{"formula": "Li4IrO5", "sg": "I4/m", "xc": "r²SCAN", "a-axis lattice constant [Å]": 6.592, "c-axis length [Å]": 3.913, "theoretical density [g/cc]": 5.860, "mean nearest-neighbor separation [Å]": 1.945, "shortest nearest-neighbor distance [Å]": 1.920}
{"formula": "rock-salt TiN", "sg": "Fm-3m", "case": "Ga substituting for Ti, 1 in 16", "xc": "r²SCAN", "a-axis lattice constant [Å]": 4.242, "mean distance between the dopant and its 6 nearest neighbours [Å]": 2.096, "relative change in volume per atom [%]": 0.132}
{"formula": "TaAl7", "sg": "Fm-3m", "xc": "r²SCAN", "a-axis lattice constant [Å]": 8.000}
{"formula": "Sc4Se3S", "sg": "Cmmm", "xc": "r²SCAN", "a-axis lattice constant [Å]": 7.665, "lattice parameter b [Å]": 10.82, "c-axis length [Å]": 3.806}
{"formula": "CsKO2", "sg": "C2/c", "case": "Ca at the K position (Ca_{K}), substituted fraction x = 1/8", "xc": "r²SCAN", "a-axis lattice constant [Å]": 7.228, "lattice parameter b [Å]": 7.650, "c-axis length [Å]": 6.958, "mean distance between the dopant and its 4 nearest neighbours [Å]": 2.330, "relative change in volume per atom [%]": 3.604}
{"formula": "K2IrBr6 (potassium hexabromoiridate(IV))", "sg": "C2/m", "xc": "GGA-PBEsol", "a-axis lattice constant [Å]": 12.25, "lattice parameter b [Å]": 7.226, "c-axis length [Å]": 7.370}
{"formula": "MnRh2Ga4", "sg": "P4/mmm", "xc": "r²SCAN", "a-axis lattice constant [Å]": 4.214, "c-axis length [Å]": 5.894}
{"formula": "Al6Ge5", "sg": "R-3c", "case": "Sb at the Ge position (Sb_{Ge}) (6-fold site), substituted fraction x = 1/30", "xc": "r²SCAN", "a-axis lattice constant [Å]": 11.48, "c-axis length [Å]": 11.71, "mean distance between the dopant and its 6 nearest neighbours [Å]": 2.798, "relative change in volume per atom [%]": 0.818}